When the recoil ejection of AlCl from the surface of surface obtained by adding 13.3 Cl atoms per nm² to bare Al(110) (kick along the outward normal to the group fragment of 1 Al and 1 Cl as a whole with ligands that it shared with its neighbours, which has 6 Al-Al and 1 Cl-Al bonds to the surface and whose Al lies 5.69 Å below the highest atom, 0.90 nm² cell at 0 K, one trajectory after a recoil of 6.039 eV) is calculated with r²SCAN molecular dynamics (remark: may be off, as the trajectory didn't conserve energy well), the Al4Cl10 exit angle relative to the normal as it clears the surface is 45 deg, the in-plane centre-of-mass kinetic energy of the Al4Cl10 group as it comes free is 0.23 eV, the internal (rotational + vibrational) kinetic energy of the ejected Al4Cl10 as it comes clear is 1.19 eV, the Ek(slab) when the Al4Cl10 gets clear of the surface is 0.39 eV and the maximum slab-atom displacement d_max as the Al4Cl10 clears the surface is 1.02 Å.